DFT results

When the (121) surface of Co3ErSi2 (space group Imma) (NM calculation) is calculated with r2SCAN, the work function is 4.20 eV.

When a neutral Ca vacancy in Ca2AuSi3 (space group Fmmm) (Ca-rich) is calculated with r2SCAN, the defect formation energy is 3.43 eV.

When Ni3Bi3O11 (space group Pn-3) is calculated with r2SCAN (remark: the magnetic order is undecided), the net moment is 0.03 μB/atom.

We ran r2SCAN on Ag3Hg(AsO4)Te (space group P213) and found that its shear modulus is 21 GPa and its Young's modulus is 56 GPa.

We ran r2SCAN on a neutral N vacancy in Nb3Ta3Ti26N32 (space group R3m) (N-rich growth conditions) and found that its defect formation energy is 0.53 eV.

We ran r2SCAN on CoCuO2 (space group C2/m) and found that its energy of formation is -0.91 eV/atom.

We ran r2SCAN on strontium pyroniobate (space group P21) and found that its energy of formation is -3.20 eV/atom.

When PbVO4H (space group Pc) is calculated with HSE06, the calculated least direct gap is 3.70 eV.

We ran PBEsol on Pd2PtAl6 (space group Immm) and found that its energy of formation is -0.70 eV/atom.

When Pt7Ni3B (space group Amm2) is calculated with r2SCAN (remark: the magnetic order is undecided), the net moment is 0.00 μB/atom.

When W2Ti21O48 (space group Pmm2) is calculated with r2SCAN, the net moment is 0.00 μB/atom.

We ran r2SCAN on ZrCaN2 (space group C2/c) and found that its volume is 13.2 Å³/atom.